ZnMg2O3 [I4/mmm, #139] was studied in r2SCAN meta-GGA, where its density ρ equals 4.75 g/cc and its cohesive energy equals 4.73 eV atom⁻¹. Ti3CoI2 [P63mc, #186] was studied in r2SCAN meta-GGA, where its density ρ equals 5.31 g/cc, its energy relative to competing phases equals 276 meV atom⁻¹, its cohesive energy equals 3.87 eV atom⁻¹ and its D(E_F) equals 0.14 per eV per atom. Within r2SCAN meta-GGA, TlAuGeTe3 [Cmcm] is found to have a density ρ of 8.36 g/cc, an energy relative to competing phases of 104 meV atom⁻¹, a cohesive energy of 2.77 eV atom⁻¹ and a D(E_F) of 0.46 per eV per atom. In experiments on Ca2SiO4 (P21/c), the density is 3.31 g/cm³ (β (larnite), X-ray density). Within r2SCAN meta-GGA, β-Ca2SiO4 is found to have a density ρ of 3.33 g/cc, an energy relative to competing phases of 14 meV atom⁻¹ and a cohesive energy of 6.20 eV atom⁻¹. Within DFT (PBEsol), Rb20Ge5O4 [I222, #23] is found to have a density ρ of 2.16 g/cc and a D(E_F) of 0.53 per eV per atom. Experiment gives MgP4 (P21/c) a density of 2.56 g/cm³ (CdP4 type, powder, directly measured density). Within r2SCAN+rVV10, MgP4 [P21/c, #14] is found to have a density ρ of 2.53 g/cc, an energy relative to competing phases of -110 meV atom⁻¹ and a cohesive energy of 3.61 eV atom⁻¹. Within r2SCAN meta-GGA, Zr2Sc3N5 [Immm, #71] is found to have a density ρ of 5.54 g/cc, an energy relative to competing phases of -2 meV atom⁻¹, a cohesive energy of 6.86 eV atom⁻¹ and a D(E_F) of 0.18 per eV per atom. Within DFT (PBEsol), Pd2AgHg [I4/mmm] is found to have a density ρ of 13.36 g/cc, an energy relative to competing phases of -12 meV atom⁻¹ and a D(E_F) of 0.24 per eV per atom. Ti3CrCu3HoO12 [P1, #1] was studied in r2SCAN+U, where its density ρ equals 5.73 g/cc and its energy relative to competing phases equals 77 meV atom⁻¹. When AlN (P63mc) is measured, the density is 3.23 g/cm³ (298 K) and the cohesive energy is 266.96 kcal/mol (enthalpy of atomisation at 298.15 K). Within r2SCAN meta-GGA, 2H-AlN is found to have a density ρ of 3.28 g/cc, an energy relative to competing phases of -1634 meV atom⁻¹ and a cohesive energy of 5.83 eV atom⁻¹. As measured, BP (F-43m) has a density of 2.9 g/cm³ (sphalerite, low-temperature form) and a cohesive energy of 984 kJ/mol (heats of formation). Within r2SCAN meta-GGA, zinc-blende BP [F-43m] is found to have a density ρ of 2.97 g/cc, an energy relative to competing phases of -294 meV atom⁻¹ and a cohesive energy of 5.27 eV atom⁻¹. ordered Mg0.5Zn0.5O [Cmmm, #65] was studied in r2SCAN meta-GGA, where its density ρ equals 4.10 g/cc, its energy relative to competing phases equals 83 meV atom⁻¹ and its cohesive energy equals 4.44 eV atom⁻¹. Within r2SCAN meta-GGA, NaY3Se4 [I4/mmm] is found to have a density ρ of 5.22 g/cc, an energy relative to competing phases of 5 meV atom⁻¹, a cohesive energy of 4.95 eV atom⁻¹ and a D(E_F) of 0.35 per eV per atom. Within r2SCAN meta-GGA, Sc3Gd5O12 [P-1, #2] is found to have a density ρ of 7.05 g/cc, an energy relative to competing phases of 43 meV atom⁻¹ and a cohesive energy of 7.05 eV atom⁻¹. NiFeP6 [C2/m, #12] was studied in r2SCAN meta-GGA, where its density ρ equals 4.32 g/cc, its energy relative to competing phases equals -19 meV atom⁻¹, its cohesive energy equals 4.11 eV atom⁻¹ and its D(E_F) equals 0.04 per eV per atom. Zn4B6O12S [I-43m, #217] was studied in r2SCAN meta-GGA, where its density ρ equals 4.13 g/cc, its energy relative to competing phases equals -28 meV atom⁻¹ and its cohesive energy equals 5.74 eV atom⁻¹.